First-principles data

[DFT-LDA] W3S4Se2 in Cm, atomically thin sheet, 2-layer (remark: doubtful): conduction band minimum below the vacuum level = 3.73 eV
[PET-OMat-S (machine-learned potential)] zinc-blende ZnS(110) slab in F-43m, 3.8 Å thick film: surface energy = 0.32 J/m^2